DFT results

## the gas-phase dissociative ionization e⁻ + PH → P⁺ + H + 2 e⁻
r²SCAN-D4//ωB97X-D3(BJ) results
remark: not checked against measurements
thermochemical threshold at 0 K: 13.72 eV